Simulation summary

compound, space group, system, method, result
cesium copper carbide (CsCuC2), P42/mmc, +1.5% uniaxial strain along [110], r2SCAN+D3(BJ), lowest Γ-point phonon frequency excluding acoustic modes (imaginary reported as negative) 28.36 cm-1; direction-averaged optical dielectric constant 3.580; orientationally averaged refractive index in the long-wavelength limit 1.892
NbW4Mo intermetallic, C2/m, at 4 GPa, HSE06, lowest Γ-point phonon frequency excluding acoustic modes (imaginary reported as negative) 159.5 cm-1